Compound	Space group	Case	Functional	Remark	Theoretical smallest direct gap [eV]	observed
LaCuSTe	P2_1/c, No. 14	-	HSEsol	-	1.026	-
rock salt indium(III) nitride	-	-	MS2	doubtful: the gap is so narrow that the bands may be crossed or inverted	0.954	InN (P63mc): band gap = 0.69 eV
Cu2ScGaO4	P-3m1, No. 164	P = 3 GPa	revTPSS	-	1.731	-
Ge5Se4Te	C2/m, No. 12	P = 0.5 GPa	optB88-vdW	doubtful: the gap is so narrow that the bands may be crossed or inverted	0.109	-
α-beryllium chloride	Ibam, No. 72	under biaxial strain of -2% in the (100) plane	GW (G0W0@PBE)	-	9.413	-
Ge2SiN4	P2_1/m, No. 11	under biaxial strain of +1.5% in the (001) plane	PBE+D3(BJ)	-	2.857	-
MgCd3O4	P3m1, No. 156	-	HSE06@PBE	-	1.415	-
La4TeS3O4	Cm, No. 8	under biaxial strain of +1% in the (100) plane	PBE	-	1.662	-
AlB7P8	P-6m2	at 2 GPa	GFN1-xTB (tight binding)	doubtful: the gap is so narrow that the bands may be crossed or inverted	0.262	-
Pd3P2S8 (palladium thiophosphate)	P-3m1, No. 164	under uniaxial strain of +3% in the [1-100] direction	HSE06@PBE	-	2.726	-
Y2NF2Br	P-6m2	-	HSE06@PBE	-	4.092	-
SnSiO4	P2, No. 3	under biaxial strain of -1.6% in the (100) plane	PBE+D3(BJ)	-	2.082	-